Calculated properties

monoclinic Zr4AlGe7 [C2, No. 5], neutral antisite Al on the Ge sublattice (site 5 of 5), 48-atom host supercell, chemical potentials taken from the elemental phases by GAM (remark: doubtful: it includes the strain energy of another functional's geometry) => formation energy 0.24 eV
orthorhombic La2YNi [Pnma, No. 62], neutral Ni vacancy, 32-atom host supercell, chemical potentials taken from the elemental phases by r²SCAN => formation energy 0.93 eV
monoclinic Pt2Se3 [C2/m, No. 12], neutral native Se interstitial, supercell of 30 atoms, under selenium-rich conditions by HSE06+D3(BJ) (remark: doubtful: it includes the strain energy of another functional's geometry) => formation energy 1.43 eV
cubic Sr2Ca6IrPd [Fm-3m, No. 225], neutral native Pd interstitial, 30-atom host supercell, chemical potentials taken from the elemental phases by r2SCAN+SOC (remark: doubtful: it includes the strain energy of another functional's geometry) => formation energy -0.84 eV